RPA, on RPBE's structures predicts that the (10-11) facet of PPd4Sb7 in #146 (sites: 2) has a RPA adsorption energy of H of 0.01 eV, a CO adsorption energy (RPA) of -0.12 eV and a RPA relative adsorption energy Ead(H) − Ead(CO) of 0.12 eV.

r2SCAN predicts that the (01-12) facet of C3N6Tl2 in #167 has a specific surface energy of 0.32 J m⁻².